Ag2 Hg1 Se4 Si1 [I-42m] by r2SCAN+rVV10 → calculated least direct gap with spin-orbit coupling 0.34 eV